Computed values

## Hf2TaZr3GaBi2 in Amm2
GGA-PBEsol results
remark: doubtful: the reference from which the result counts may be unsound
alloy formation enthalpy from the P-62m parent compounds Hf3Zr3GaBi2 and Ta3Zr3GaBi2: -4.151 meV/atom